Calculated properties

When CuAu-ordered GaInSb<sub>2</sub> (biaxial ε<sub>∥</sub> = -3%, (110) plane) is calculated with DFT (PBE), the out-of-plane strain normal to (110) is 2.855 %.
We ran mBJ on monoclinic GeS<sub>2</sub>Se<sub>2</sub>Si [C2, No. 5] (under uniaxial strain of +1% in the [001] direction) (remark: doubtful) and found that its hole conductivity effective mass (directional harmonic mean) is 1.263 mₑ.